Compound; Space group; System; Method; Result
Fe7CoPtNi5; P4mm; -; PET-OMat-S (machine-learned potential); "Hill-averaged shear modulus GH 90.59 GPa; Hill Young's modulus EH 221.1 GPa; elastic stiffness coefficient c11 292.9 GPa; elastic stiffness coefficient c12 -7.58 GPa; elastic stiffness coefficient c13 100.7 GPa; elastic stiffness coefficient c33 215.0 GPa"
monoclinic Al3O8ScZn2; Cm, No. 8; -; MACE-MPA-0+D3(BJ) (machine-learned potential); "Hill-averaged shear modulus GH 73.57 GPa; Hill Young's modulus EH 195.5 GPa"
tetragonal Au2CsK; P4/mmm, No. 123; -; PET-OMat-S (machine-learned potential); "Hill-averaged shear modulus GH 6.15 GPa; Hill Young's modulus EH 15.82 GPa; elastic stiffness coefficient c11 21.80 GPa; elastic stiffness coefficient c12 7.50 GPa; elastic stiffness coefficient c13 9.88 GPa; elastic stiffness coefficient c33 14.70 GPa"
trigonal GeSeSn2Te2; P-3m1, No. 164; -; PET-OMat-S (machine-learned potential); "Hill-averaged shear modulus GH 23.58 GPa; Hill Young's modulus EH 59.73 GPa; elastic stiffness coefficient c11 72.94 GPa; elastic stiffness coefficient c12 20.21 GPa; elastic stiffness coefficient c13 34.61 GPa; elastic stiffness coefficient c33 58.63 GPa"
trigonal AsGa3PSb; P3m1, No. 156; at the lattice parameters of In3PAsSb; PBEsol; "Hill-averaged shear modulus GH 25.80 GPa; Hill Young's modulus EH 53.31 GPa; elastic stiffness coefficient c11 53.72 GPa; elastic stiffness coefficient c12 4.70 GPa; elastic stiffness coefficient c13 -1.02 GPa; elastic stiffness coefficient c33 58.46 GPa"
orthorhombic CdSe2Zn; Pmc21, No. 26; at the lattice parameters of CdZnS2; Stillinger-Weber (force field); "Hill-averaged shear modulus GH 38.91 GPa; Hill Young's modulus EH 103.2 GPa; Hill-averaged Poisson ratio 0.326; polycrystalline longitudinal sound velocity 4.896 km s⁻¹; transverse sound velocity vt of the polycrystalline aggregate 2.488 km s⁻¹; elastic Debye temperature θD 295.5 K"
rhombohedral AlAs5Ga3In; R3m, No. 160; -; PET-OMat-S (machine-learned potential); "Hill-averaged shear modulus GH 34.16 GPa; Hill Young's modulus EH 85.58 GPa; Hill-averaged Poisson ratio 0.253; empirically estimated Vickers hardness 5.158 GPa; polycrystalline longitudinal sound velocity 4.619 km s⁻¹; transverse sound velocity vt of the polycrystalline aggregate 2.657 km s⁻¹"
orthorhombic Al3As5Ga3N; Pmm2, No. 25; -; GFN1-xTB (tight binding); "Hill-averaged shear modulus GH 28.38 GPa; Hill Young's modulus EH 74.49 GPa; Hill-averaged Poisson ratio 0.312; empirically estimated Vickers hardness 4.286 GPa; polycrystalline longitudinal sound velocity 4.785 km s⁻¹; transverse sound velocity vt of the polycrystalline aggregate 2.501 km s⁻¹"
Zr3Si3N8; R3; -; MACE-MPA-0+D3(BJ) (machine-learned potential); "Hill-averaged shear modulus GH 70.45 GPa; Hill Young's modulus EH 182.0 GPa; elastic stiffness coefficient c11 251.4 GPa; elastic stiffness coefficient c12 96.79 GPa; elastic stiffness coefficient c13 86.42 GPa; elastic stiffness coefficient c33 269.6 GPa"
hexagonal NSc; P63/mmc, No. 194; -; MACE-MPA-0+D3(BJ) (machine-learned potential); "Hill-averaged shear modulus GH 80.50 GPa; Hill Young's modulus EH 209.7 GPa; Hill-averaged Poisson ratio 0.303"
PbSb; Fm-3m; on the lattice of PbBi; PET-OMat-S (machine-learned potential); "Hill-averaged shear modulus GH 10.10 GPa; Hill Young's modulus EH 27.74 GPa; elastic stiffness coefficient c11 71.19 GPa; elastic stiffness coefficient c12 19.47 GPa; elastic stiffness coefficient c44 4.72 GPa; Hill-averaged Poisson ratio 0.374"
trigonal Li5NaSb2; P3m1, No. 156; -; PET-OMat-S+D3(BJ) (machine-learned potential); "Hill-averaged shear modulus GH 23.00 GPa; Hill Young's modulus EH 54.65 GPa; elastic stiffness coefficient c11 72.48 GPa; elastic stiffness coefficient c12 14.05 GPa; elastic stiffness coefficient c13 6.00 GPa; elastic stiffness coefficient c33 66.54 GPa"